DFT results

hexagonal TiB₂, Bi(Ti), 1/8 substitution by MACE-MPA-0 (machine-learned potential) => substitution energy 8.53 eV
CdZn₄Te₅ (space group #82), (100) slab, 9.7 Å thin film by r2SCAN => electron affinity 3.70 eV